DFT results

Q: What does r²SCAN on HSE06 geometries give for Sr on Hf's site next to a vacancy of O in monoclinic HfO2 (space group P21/c) (charge -1, spin 1/2, on the O site with 3 Hf at a mean 2.08 Å, about C1 symmetry, nucleus: Hf with 6 O at 1.98 to 2.24 Å, 3.56 Å from the atom with the most spin)?
A: The net spin on the atom (in its Voronoi cell) is 0.220 electrons.

Q: What does DD-r²SCAN give for a substitutional beryllium impurity at the gallium site in zinc-blende GaAs (ground-state configuration in each charge state)?
A: The isotropic principal value of the elastic dipole (positive if it expands the crystal) (charge -1, Fermi level at the valence band top) is -5.8 eV.

Task: estimate the BEEF-vdW on rev-vdW-DF2 geometries result for an ordered monolayer of the carboxylic acid C7H6O2 (R-COOH → RCOO* + ½ H2, R = phenyl) on pristine (110) facet of Ta (4.35 molecules/nm², 2 per cell) (remark: not checked against measurements).
Answer: work function of the uncoated surface 5.00 eV

Q: What does LAK on r²SCAN geometries give for an O atom (bonded to 3 Ga; 2.52 Å from the defect) at an O vacancy holding one H (charge -1; as H on metal; the missing O was bonded to 1 In and 2 Ga; nearest metals Ga at 1.3 Å, Ga at 1.8 Å, In at 2.4 Å, Ga at 3.1 Å and Ga at 3.6 Å) in amorphous In-Ga-O with In:Ga = 1:5 (remark: such values missed their lab check; a learned potential made the glass; the structure isn't a minimum in HSE06; it may ionize in a larger cell; metals trap two of the electrons, and in HSE06 such forms are almost never as stable as charge +1)?
A: The quadrupole coupling C_Q of ¹⁷O is 4.02 MHz.

Task: estimate the B3LYP-D4/C-PCM result for the aqueous cleavage of the In-O bond of In(OH)F(H2O)-OIn(OH)2(H2O) (a cluster model of In2O3) by H2O2 (keeping its O-O bond) (3 further explicit waters, etchant at 1 mol/L, a path on which the metal first binds the new group) (remark: this method missed its lab check; the metal has fewer neighbors than in many solids, so may react far more easily than its film; the metal may hold too few waters; ωB97M-V's barriers on metals are below measured ones; forms with a further bridge, which can be much lower, were left out).
Answer: Gibbs energy rise at 25 °C (between the two points that set ωB97M-V's barrier) 40.7 kJ/mol

Q: What does RPBE give for Sb cluster with 2 atoms on Ir(111) (lowest total energy among the structures sampled, no cluster-surface reaction) (remark: the same calculation in r2SCAN+rVV10 missed its lab check)?
A: The binding energy per atom against isolated adatoms (positive if bound) is -0.04 eV, the energy to detach one atom as an isolated adatom is -0.08 eV and the binding energy per atom against free atoms (positive if bound) is 3.94 eV.

Q: What does DFT (r2SCAN) give for an In atom (bonded to 5 O and 1 H; to 6 O without the defect; 1.89 Å from the defect) at an O vacancy holding one H (charge -1; as H on metal; the missing O was bonded to 3 In and 1 Zn; nearest metals Zn at 2.1 Å, In at 2.3 Å, In at 2.5 Å, In at 2.5 Å and In at 2.8 Å) in low-density amorphous InGaZnO<sub>4</sub> (5.53 g/cm³) (remark: such values missed their lab check, which had only other elements; a learned potential made the glass; it may ionize in a larger cell; metals trap two of the electrons, and in HSE06 such forms are almost never as stable as charge +1; the sign means little, as η is near 1)?
A: The quadrupole coupling C_Q of ¹¹⁵In is -103 MHz and the field-gradient asymmetry η is 0.94.

Task: estimate the r²SCAN on HSE06 geometries result for an oxygen vacancy adjacent to a substitutional calcium impurity at the gallium site in monoclinic Ga<sub>2</sub>O<sub>3</sub> (charge +3, spin 1, on the Ga site with 4 O at a mean 1.84 Å and the O site with 3 Ga at a mean 1.91 Å, about C1 symmetry, nucleus: O with 2 Ga at 1.91 to 2.07 Å and 1 Ca at 2.37 Å, with the most spin, mean of 2 alike) (remark: in a test radical the isotropic part was over 25% off the all-electron value).
Answer: isotropic ¹⁷O hyperfine coupling a -49.5 MHz and axial ¹⁷O hyperfine coupling b (A∥ = a + 2b) -57.3 MHz